ωB97X-D3(BJ) gives the gas-phase oxygen transfer Ir(acac)(CO)2 + N2O → IrO(acac)(CO)2 + N2 (acac: acetylacetonate) a TS entropy at 298 K and 1 bar relative to separated reactants (singlet pathway, step 1 of 2) of -119.0 J/(mol K) and a zero-point energy contribution to the transition-state enthalpy relative to the separated reactants (singlet pathway, step 1 of 2) of -8.6 kJ mol⁻¹.
ωB97X-D3(BJ) gives the gas-phase oxidative addition NbCp(CO)3 + H2 → NbH2Cp(CO)3 a TS entropy at 298 K and 1 bar relative to separated reactants (singlet pathway, step 2 of 2) of -122.6 J/(mol K) and a zero-point energy contribution to the transition-state enthalpy relative to the separated reactants (singlet pathway, step 2 of 2) of 8.0 kJ mol⁻¹.
ωB97X-D3(BJ) predicts that the gas-phase addition Ta((CH3)3CN)(N(CH3)2)3 + BH3 → TaH(BH2NC(CH3)3)(N(CH3)2)3 has a TS entropy at 298 K and 1 bar relative to separated reactants (singlet pathway, step 2 of 2) of -174.9 J/(mol K) and a zero-point energy contribution to the transition-state enthalpy relative to the separated reactants (singlet pathway, step 2 of 2) of 13.8 kJ mol⁻¹.
ωB97X-D3(BJ) gives the gas-phase reaction Al(CH3CH(CH3)O)(CH3)2 + cyclo[OSiH2OSiH2OSiH2] → Al(OSiH2OSiH2OSiH2OCH(CH3)2)(CH3)2 (second reactant: a molecular model of a siloxane ring of three Si; surface modeled: silica) a TS entropy at 298 K and 1 bar relative to separated reactants (singlet pathway, step 2 of 2) of -221.1 J/(mol K) and a zero-point energy contribution to the transition-state enthalpy relative to the separated reactants (singlet pathway, step 2 of 2) of 8.9 kJ mol⁻¹.
ωB97X-D3(BJ) gives the reaction IrCl3(g) + SiH4(g) → Ir(SiH3)Cl2(g) + HCl(g) a transition-state entropy at 298 K and 1 bar (relative to the separated reactants, triplet path, step 1 of 2) of -146.1 J/(mol K) and a zero-point contribution to the transition-state enthalpy (relative to the separated reactants, triplet path, step 1 of 2) of 5.8 kJ/mol.
ωB97X-D3(BJ) predicts that the gas-phase ligand exchange Ru(C2H5)Cp(CO)2 + SiH3N(CH3)2 → Ru(N(CH3)2)Cp(CO)2 + SiH3CH2CH3 has a transition-state entropy at 298 K and 1 bar (relative to the separated reactants, singlet path) of -213.6 J/(mol K) and a zero-point contribution to the transition-state enthalpy (relative to the separated reactants, singlet path) of 1.7 kJ/mol.
ωB97X-D3(BJ) predicts that the vapor-phase conversion of RhH(CO)3 into RhH3(CO)3 via H2 oxidative addition has a TS entropy at 298 K and 1 bar relative to separated reactants (singlet pathway, step 2 of 2) of -119.7 J/(mol K) and a zero-point energy contribution to the transition-state enthalpy relative to the separated reactants (singlet pathway, step 2 of 2) of 12.2 kJ mol⁻¹.
ωB97X-D3(BJ) predicts that the abstraction RhCl(CO)2(g) + SiCl3(g) → Rh(CO)2(g) + SiCl4(g) has a transition-state entropy at 298 K and 1 bar (relative to the separated reactants, doublet path) of -178.0 J/(mol K) and a zero-point contribution to the transition-state enthalpy (relative to the separated reactants, doublet path) of -1.9 kJ/mol.
ωB97X-D3(BJ) gives the gas-phase ligand exchange MoO2Br2 + BCl3 → MoO2BrCl + BBrCl2 a TS entropy at 298 K and 1 bar relative to separated reactants (singlet pathway, step 1 of 2) of -171.4 J/(mol K) and a zero-point energy contribution to the transition-state enthalpy relative to the separated reactants (singlet pathway, step 1 of 2) of 0.7 kJ mol⁻¹.
ωB97X-D3(BJ) predicts that the bimolecular gas-phase O-transfer step from PtCl2(CO) + N2O to PtOCl2(CO) + N2 has a transition-state entropy at 298 K and 1 bar (relative to the separated reactants, triplet path, step 1 of 2) of -123.4 J/(mol K) and a zero-point contribution to the transition-state enthalpy (relative to the separated reactants, triplet path, step 1 of 2) of -7.7 kJ/mol.
ωB97X-D3(BJ) gives the gas-phase ligand exchange Ir(MeCp)(chd) + AlCl3 → Ir(chd)Cl + Al(MeCp)Cl2 (chd: 1,3-cyclohexadiene) a TS entropy at 298 K and 1 bar relative to separated reactants (singlet pathway, step 1 of 2) of -187.8 J/(mol K) and a zero-point energy contribution to the transition-state enthalpy relative to the separated reactants (singlet pathway, step 1 of 2) of 1.1 kJ mol⁻¹.
ωB97X-D3(BJ) gives the gas-phase silylation RhCp(CO)2 + SiH4 → Rh(SiH3)(CO)2 + CpH a TS entropy at 298 K and 1 bar relative to separated reactants (singlet pathway, step 1 of 2) of -137.9 J/(mol K) and a zero-point energy contribution to the transition-state enthalpy relative to the separated reactants (singlet pathway, step 1 of 2) of 0.5 kJ mol⁻¹.
ωB97X-D3(BJ) gives the vapor-phase conversion of RhCl(PF3)2 into RhH(SiH3)Cl(PF3)2 via SiH4 oxidative addition a TS entropy at 298 K and 1 bar relative to separated reactants (singlet pathway, step 2 of 2) of -150.5 J/(mol K) and a zero-point energy contribution to the transition-state enthalpy relative to the separated reactants (singlet pathway, step 2 of 2) of 5.9 kJ mol⁻¹.
ωB97X-D3(BJ) predicts that the addition reaction WO2Cl2 + BH3 → WH(O)(BH2O)Cl2 in the gas phase has a TS entropy at 298 K and 1 bar relative to separated reactants (singlet pathway, step 2 of 2) of -142.7 J/(mol K) and a zero-point energy contribution to the transition-state enthalpy relative to the separated reactants (singlet pathway, step 2 of 2) of 10.3 kJ mol⁻¹.
ωB97X-D3(BJ) gives the vapor-phase conversion of Ru(CO)3 into Ru(C2H5)I(CO)3 via CH3CH2I oxidative addition a transition-state entropy at 298 K and 1 bar (relative to the separated reactants, singlet path) of -192.2 J/(mol K) and a zero-point contribution to the transition-state enthalpy (relative to the separated reactants, singlet path) of -1.4 kJ/mol.
ωB97X-D3(BJ) gives the gas-phase ligand exchange Co(acac)2 + BH3 → CoH(acac) + BH2OC(CH3)(CHC(CH3)(O)) (acac: acetylacetonate) a transition-state entropy at 298 K and 1 bar (relative to the separated reactants, quartet path, step 1 of 2) of -144.3 J/(mol K) and a zero-point contribution to the transition-state enthalpy (relative to the separated reactants, quartet path, step 1 of 2) of 14.0 kJ/mol.
ωB97X-D3(BJ) gives the gas-phase ligand exchange Ir(acac)(CO)2 + SiH2Cl2 → IrCl(CO)2 + SiH2ClOC(CH3)(CHC(CH3)(O)) (acac: acetylacetonate) a TS entropy at 298 K and 1 bar relative to separated reactants (singlet pathway, step 2 of 2) of -167.8 J/(mol K) and a zero-point energy contribution to the transition-state enthalpy relative to the separated reactants (singlet pathway, step 2 of 2) of 1.4 kJ mol⁻¹.
ωB97X-D3(BJ) gives the gas-phase reaction Si(OCH3)3(CH2CH2CH3) + cyclo[OSiH2OSiH2OSiH2] → Si(OCH3)2(CH2CH2CH3)(OSiH2OSiH2OSiH2OCH3) (second reactant: a molecular model of a siloxane ring of three Si; surface modeled: silica) a TS entropy at 298 K and 1 bar relative to separated reactants (singlet pathway, step 2 of 2) of -223.3 J/(mol K) and a zero-point energy contribution to the transition-state enthalpy relative to the separated reactants (singlet pathway, step 2 of 2) of 9.9 kJ mol⁻¹.
ωB97X-D3(BJ) predicts that the gas-phase silylation Ir(Me-amd)(CO)2 + SiH4 → Ir(SiH3)(CO)2 + HMe-amd (HMe-amd: N,N'-dimethylacetamidine, Me-amd: N,N'-dimethylacetamidinate) has a TS entropy at 298 K and 1 bar relative to separated reactants (singlet pathway, step 1 of 2) of -149.5 J/(mol K) and a zero-point energy contribution to the transition-state enthalpy relative to the separated reactants (singlet pathway, step 1 of 2) of 4.0 kJ mol⁻¹.
ωB97X-D3(BJ) predicts that the gas-phase ligand exchange Ru(EtCp)2 + AlCl3 → Ru(EtCp)Cl + Al(EtCp)Cl2 has a TS entropy at 298 K and 1 bar relative to separated reactants (singlet pathway, step 1 of 2) of -179.5 J/(mol K) and a zero-point energy contribution to the transition-state enthalpy relative to the separated reactants (singlet pathway, step 1 of 2) of 0.3 kJ mol⁻¹.
ωB97X-D3(BJ) gives the reaction RhCl(CO)2(g) + SiH2Cl2(g) → Rh(SiHCl2)(CO)2(g) + HCl(g) a TS entropy at 298 K and 1 bar relative to separated reactants (singlet pathway, step 1 of 2) of -178.8 J/(mol K) and a zero-point energy contribution to the transition-state enthalpy relative to the separated reactants (singlet pathway, step 1 of 2) of 4.8 kJ mol⁻¹.
ωB97X-D3(BJ) gives the vapor-phase conversion of Rh(CH2CHCH2)(CO)2 and AlH3 into RhH(CO)2 and AlH2(CH2CHCH2) by exchange of ligands a TS entropy at 298 K and 1 bar relative to separated reactants (singlet pathway, step 1 of 2) of -161.0 J/(mol K) and a zero-point energy contribution to the transition-state enthalpy relative to the separated reactants (singlet pathway, step 1 of 2) of 10.8 kJ mol⁻¹.
ωB97X-D3(BJ) gives the gas-phase ligand exchange CoCp(CO)2 + AlH3 → CoH(CO)2 + AlH2Cp a TS entropy at 298 K and 1 bar relative to separated reactants (singlet pathway, step 2 of 2) of -157.2 J/(mol K) and a zero-point energy contribution to the transition-state enthalpy relative to the separated reactants (singlet pathway, step 2 of 2) of 6.5 kJ mol⁻¹.
ωB97X-D3(BJ) predicts that the vapor-phase conversion of TiCl4 and Al(C2H5)3 into Ti(C2H5)Cl3 and Al(C2H5)2Cl by exchange of ligands has a TS entropy at 298 K and 1 bar relative to separated reactants (singlet pathway, step 1 of 2) of -179.1 J/(mol K) and a zero-point energy contribution to the transition-state enthalpy relative to the separated reactants (singlet pathway, step 1 of 2) of 5.7 kJ mol⁻¹.
ωB97X-D3(BJ) predicts that the vapor-phase conversion of CoCl2 into CoH(SiH3)Cl2 via SiH4 oxidative addition has a transition-state entropy at 298 K and 1 bar (relative to the separated reactants, sextet path) of -99.1 J/(mol K) and a zero-point contribution to the transition-state enthalpy (relative to the separated reactants, sextet path) of -6.0 kJ/mol.
ωB97X-D3(BJ) predicts that the vapor-phase conversion of RhCl(PF3) into Rh(SiH2Cl)Cl2(PF3) via SiH2Cl2 oxidative addition has a TS entropy at 298 K and 1 bar relative to separated reactants (singlet pathway, step 2 of 2) of -191.6 J/(mol K) and a zero-point energy contribution to the transition-state enthalpy relative to the separated reactants (singlet pathway, step 2 of 2) of 3.5 kJ mol⁻¹.
ωB97X-D3(BJ) predicts that the vapor-phase conversion of TiI4 and Al(C2H5)3 into Ti(C2H5)I3 and Al(C2H5)2I by exchange of ligands has a TS entropy at 298 K and 1 bar relative to separated reactants (singlet pathway, step 2 of 2) of -188.1 J/(mol K) and a zero-point energy contribution to the transition-state enthalpy relative to the separated reactants (singlet pathway, step 2 of 2) of 4.9 kJ mol⁻¹.
ωB97X-D3(BJ) gives the gas-phase ligand exchange WF6 + BCl3 → WClF5 + BCl2F a TS entropy at 298 K and 1 bar relative to separated reactants (singlet pathway, step 1 of 2) of -143.7 J/(mol K) and a zero-point energy contribution to the transition-state enthalpy relative to the separated reactants (singlet pathway, step 1 of 2) of 1.8 kJ mol⁻¹.